* 2H-phase MoTe2 (P63/mmc) with 12.5% substitution of Ta for Mo (dopant density 1.6×10²¹ cm⁻³), layered crystal in bulk form, neutral dopant superlattice, r2SCAN+rVV10 cell parameters of the undoped host, SOC excluded: TASK on r2SCAN+rVV10 geometries (remark: not checked against measurements) Ta-projected weight of the conduction-band edge 1.9 %, CBM spin splitting (minority − majority) 0.029 eV